First-principles data

RbZnI3 (space group C2/m), neutral I interstitial, 30-atom cell by LDA → total spin moment per cell 1 μ_B, maximum atom-resolved spin moment 0.513 μ_B
low cristobalite (SiO2), substitutional Pt impurity at the Si site (PtSi), 1 in every 8 substituted by TASK → total spin moment per cell 2 μ_B, maximum atom-resolved spin moment 0.989 μ_B
1T-PtS2, substitutional Ru impurity at the Pt site (RuPt), 1 in every 9 substituted by HLE17 (remark: doubtful: the moment doesn't fit the electron count, so bands are partly filled on this k-mesh) → total spin moment per cell 1.202 μ_B, maximum atom-resolved spin moment 0.875 μ_B
KBO2 (space group R-3c), Ge substituting for B, 1 in 12 by PBEsol → total spin moment per cell 1 μ_B, maximum atom-resolved spin moment 0.176 μ_B
TlMo2O2Cl7 (space group P-1), neutral O vacancy defect (VO) (site 1 of 2), supercell size: 24 atoms by r²SCAN → total spin moment per cell 6 μ_B, maximum atom-resolved spin moment 2.342 μ_B
Sn2Ge9Si (space group P3m1), substitutional Al impurity at the Sn site (AlSn) (site 1 of 2), 1 in every 8 substituted by r²SCAN (remark: doubtful: the moment doesn't fit the electron count, so bands are partly filled on this k-mesh) → total spin moment per cell 0.555 μ_B, maximum atom-resolved spin moment 0.028 μ_B
Ba2GaNbO6 (space group P4/mmm), neutral Nb vacancy, 40-atom cell by PBEsol → total spin moment per cell 5 μ_B, maximum atom-resolved spin moment 0.478 μ_B
BaFeTeO6 (space group P312), neutral O vacancy defect (VO), supercell size: 27 atoms by AM05 (remark: doubtful: the moment doesn't fit the electron count, so bands are partly filled on this k-mesh) → total spin moment per cell 6.827 μ_B, maximum atom-resolved spin moment 2.783 μ_B
InGa2Al4N7 (space group R3m), neutral Ga vacancy defect (VGa) (site 1 of 2), supercell size: 42 atoms by r²SCAN+D4 → total spin moment per cell 3 μ_B, maximum atom-resolved spin moment 0.593 μ_B
Ga4Al2N3P3 (space group P2), neutral Al vacancy defect (VAl) (site 2 of 2), supercell size: 24 atoms by PBEsol (remark: doubtful) → total spin moment per cell 0.172 μ_B, maximum atom-resolved spin moment 0.024 μ_B
BaZnCl4 (space group Pbcn), neutral native Cl interstitial (Cl(i)), supercell size: 24 atoms by r²SCAN → total spin moment per cell 1 μ_B, maximum atom-resolved spin moment 0.559 μ_B
L12 Fe3Ge, substitutional Mo impurity at the Ge site (MoGe), 1 in every 8 substituted by r²SCAN (remark: doubtful: the k-mesh, or the interpolation on it, may be too coarse) → total spin moment per cell 60.5 μ_B
rhombohedral LaAlO3 (space group R-3c), substitutional Pd impurity at the Al site (PdAl), 1 in every 8 substituted by RS-DDH → total spin moment per cell 1 μ_B
Ga3Al5P5As3 (space group Cm), substitutional Si impurity at the Al site (SiAl) (site 2 of 5), Si doping level: 10% by r²SCAN (remark: doubtful) → total spin moment per cell 0.294 μ_B, maximum atom-resolved spin moment 0.038 μ_B
SrPb3Ti4O12 (space group Amm2), substitutional Sb impurity at the Pb site (SbPb) (site 1 of 3), 1 in every 6 substituted by r²SCAN (remark: doubtful: the moment doesn't fit the electron count, so bands are partly filled on this k-mesh) → total spin moment per cell 0.778 μ_B, maximum atom-resolved spin moment 0.148 μ_B
CoSb2O3Br2, substitutional Cl impurity at the O site (ClO) (site 2 of 2) in a sheet, 1 in every 12 substituted by BEEF-vdW (remark: not the ground state) → total spin moment per cell 11 μ_B, maximum atom-resolved spin moment 2.481 μ_B